1. Mg2Cd2STe3 (space group C2): DD-r2SCANH calculated widest gap near the Fermi level 2.848 eV, calculated gap between filled and empty levels 2.848 eV
2. CaLaPdAu(110) surface (space group F-43m), 7.6 Å film: SevenNet-0 (machine-learned potential) surface energy 0.49 J/m²
3. Sr2PdNiAs4 (space group Amm2), (110) surface, 7.8 Å film: vdW-DF3-opt2 density of states within about 0.2 eV of the Fermi level 0.509 states/eV per atom
4. beta-PbO2 (space group P42/mnm), (100) surface, 5.0 Å film: HSE calculated band gap 1.87 eV [measured: bulk PbO2 (β, P42/mnm): optical gap 1.7 eV]